Simulation summary

We ran hybrid DFT (HSE06) on As on Si's site next to Sc on Si's site in 4H-SiC in P63mc (4H polytype, charge +1, spin 1/2, on the hexagonal site of Si and the quasi-cubic site of Si, about Cs symmetry, nucleus: Si with 4 C at 1.87 to 1.89 Å, 4.5 Å from the atom with the most spin, mean of 2 alike) (remark: the isotropic part lacks core polarization) and found that its smallest-magnitude principal value of the ²⁹Si hyperfine tensor is -3.69 MHz, its intermediate-magnitude principal value of the ²⁹Si hyperfine tensor is -4.08 MHz and its ²⁹Si A-tensor eigenvalue of greatest magnitude is -11.6 MHz.

We ran r2SCAN molecular dynamics on the recoil ejection of Hf(OH) from the surface of amorphous HfO2 with 6.7 OH per nm² (kick along the outward normal to the group Hf(OH) as a whole, which has 6 Hf-O bonds to the surface and whose Hf lies 2.22 Å below the highest atom, 1.19 nm² cell at 0 K, one trajectory after a recoil of 14.71 eV) (remark: may be off, as the trajectory didn't conserve energy well; a learned potential made the glass) and found that its polar ejection angle θ of Hf(OH)<sub>5</sub> at the moment of escape is 13 degrees, its in-plane centre-of-mass kinetic energy of the Hf(OH)<sub>5</sub> group as it comes free is 0.13 eV, its rotational and vibrational kinetic energy of Hf(OH)<sub>5</sub> on leaving the surface is 1.42 eV, its instantaneous kinetic energy of the substrate atoms as the Hf(OH)<sub>5</sub> breaks clear is 1.22 eV and its maximum atomic displacement in the slab as the Hf(OH)<sub>5</sub> clears the surface is 1.54 angstrom.

We ran r2SCAN with a full core hole on the O atom (of those within 4 Å) whose 1s level changes most at an O vacancy (charge 0) in low-density amorphous structure of InGaZnO<sub>4</sub> at 5.24 grams per cubic centimetre (remark: such values missed their lab check; a learned potential made the glass; some sites aren't minima in HSE06; some sites include a lasting rearrangement of the glass) and found that its shift of the intensity-weighted mean energy of the oxygen K-edge absorption from the same atom's defect-free value, averaged across the 5 sites where the absorber is bound to 1 In and 2 Ga is 0.19 eV and its O K-edge XANES centre-of-gravity shift relative to the defect-free host at the same atom, averaged over the 8 sites coordinated by 1 In, 1 Ga and 1 Zn is 0.02 eV.

We ran r2SCAN+rVV10//rev-vdW-DF2 on the reaction Ir(cod)(Cp)* → Ir(cyclo[CCH2CH2CHCHCH2CH2CH])(Cp)* + H* on Ir(211) precovered with 1.6 (Cp) per nm² (1.82 nm² cell, cod: 1,5-cyclooctadiene) (remark: the same calculation in rev-vdW-DF2 missed its lab check on clean surfaces' barriers; the barrier may be far too high, as the path may not begin at the reactant's lowest pose; the clean surface was searched harder than the layer) and found that its transition-state energy relative to that on the clean surface, both referenced to the gas phase is 0.70 eV.